{"formula": "ScZn2", "sg": "P63/mmc, no. 194", "case": "r2SCAN-relaxed structure", "xc": "r²SCAN", "product ρλ of resistivity and mean free path (constant mean free path, along a) [×10⁻¹⁶ Ω m²]": 13.4, "product ρλ of resistivity and mean free path (constant mean free path, along c) [×10⁻¹⁶ Ω m²]": 17.8, "product ρλ of resistivity and mean free path (constant mean free path, from the conductivity's mean over directions) [×10⁻¹⁶ Ω m²]": 14.6}
{"formula": "ZrMoSi", "sg": "Pnma, no. 62", "case": "relaxed using the r2SCAN functional, b the shortest axis and c the longest", "xc": "r²SCAN", "product ρλ of resistivity and mean free path (constant mean free path, along a) [×10⁻¹⁶ Ω m²]": 17.8, "product ρλ of resistivity and mean free path (constant mean free path, along b) [×10⁻¹⁶ Ω m²]": 27.6, "product ρλ of resistivity and mean free path (constant mean free path, along c) [×10⁻¹⁶ Ω m²]": 21.3, "product ρλ of resistivity and mean free path (constant mean free path, from the conductivity's mean over directions) [×10⁻¹⁶ Ω m²]": 21.5}
{"formula": "W3CoB3", "sg": "Cmcm", "case": "r2SCAN structure, axes a < b < c", "xc": "r²SCAN", "product ρλ of resistivity and mean free path (constant mean free path, along a) [×10⁻¹⁶ Ω m²]": 17.1, "product ρλ of resistivity and mean free path (constant mean free path, along b) [×10⁻¹⁶ Ω m²]": 25.1, "product ρλ of resistivity and mean free path (constant mean free path, along c) [×10⁻¹⁶ Ω m²]": 13.2, "product ρλ of resistivity and mean free path (constant mean free path, from the conductivity's mean over directions) [×10⁻¹⁶ Ω m²]": 17.2}
{"formula": "Lu3Pd4", "sg": "R-3, no. 148", "case": "r2SCAN-relaxed structure", "xc": "HSE06", "product ρλ of resistivity and mean free path (constant mean free path, along a) [×10⁻¹⁶ Ω m²]": 21.8, "product ρλ of resistivity and mean free path (constant mean free path, along c) [×10⁻¹⁶ Ω m²]": 23.8, "product ρλ of resistivity and mean free path (constant mean free path, from the conductivity's mean over directions) [×10⁻¹⁶ Ω m²]": 22.5}